r²SCAN+rVV10 predicts that P2TeSe2 [C2/m] has a mean atomic volume of 24.7 Å³/atom. r2SCAN meta-GGA gives CuRe4Ti5 [P4/mmm, No. 123] a mean atomic volume of 14.9 Å³/atom.